Calculated properties

DFT (PBEsol) predicts that PdCuSn2 (P-3m1, trigonal) has an incompressibility of 106 GPa. DFT (PBEsol) gives Cu2SiTe4 (I-42m) an incompressibility of 38 GPa. HSE06 hybrid DFT gives KRhSe2 (C2/m, monoclinic) an incompressibility of 60 GPa. MACE-MPA-0 (machine-learned potential) predicts that Zr3AuC (Cmcm, orthorhombic) has an incompressibility of 139 GPa. DFT (PBEsol) predicts that Fr2Se3 (Cmc2_1, orthorhombic) has an incompressibility of 11 GPa. DFT (PBEsol) gives HfZr4C4N (I4/mmm, tetragonal) an incompressibility of 246 GPa. MACE-MPA-0 (machine-learned potential) gives Ga2Al3Sb4P (Cm, monoclinic) an incompressibility of 55 GPa. DFT (PBEsol) gives Nb2RuAl3 (P63/mmc) an incompressibility of 178 GPa. DFT (PBEsol) gives CuBSSe (I212121) an incompressibility of 114 GPa. DFT (PBEsol) predicts that ZrTiV2N4 (R-3m, rhombohedral) has an incompressibility of 305 GPa. DFT (PBEsol) gives La6PtSe5 (C2/m, monoclinic) an incompressibility of 75 GPa. DFT (PBEsol) predicts that K4NiPdTe4 (C2/m, monoclinic) has an incompressibility of 25 GPa. PET-MAD-S 1.6 (machine-learned potential) gives Hf2Ti4BiSb (P-1, triclinic) an incompressibility of 103 GPa. PET-MAD-S 1.6 (machine-learned potential) gives CuIrIn4 (P4/mmm, tetragonal) an incompressibility of 89 GPa. DFT (PBEsol) predicts that Nb5V3C3N5 (P3m1, trigonal) has an incompressibility of 317 GPa. DFT (PBEsol) gives Mg5Pt2 (C2/c, monoclinic) an incompressibility of 65 GPa.